Computed values

crystal, system, theory, remark, result
monoclinic HfO2(-111) hydroxylated to 2.3 bridged and 2.3 terminal OH groups/nm², "surface Hf atom (bonded to 6 O, and to C of the adsorbate; 1.6 Å below the adsorbate-free surface's top heavy atom) beside intact adsorbed (2,4-dimethylpentadienyl)(ethylcyclopentadienyl)ruthenium, coverage 0.76 × 10¹⁴ cm⁻²", HSE06 ΔSCF on r2SCAN+rVV10 geometries, "its lab check passed, but had no case like this; less sure for a transition metal in a compound", Hf 4f7/2 chemical shift referenced to the substrate's own Hf 4f7/2 line 0.23 eV
α-quartz SiO2(10-10) with 7.6 vicinal silanols per nm², "Hf atom (in Cl3Hf; bonded to 3 Cl, and to 3 O of the surface) of the adsorbed product of the step O-H* + HfCl4 → O-HfCl3* + HCl, coverage 0.76 per nm²", PBEsol ΔSCF on r2SCAN+rVV10 geometries, not checked against measurements; the product may have lower forms; less sure for a transition metal in a compound, ΔBE(Hf 4f7/2) vs. gas-phase HfCl4 (reference Hf bonded to 4 Cl) -1.11 eV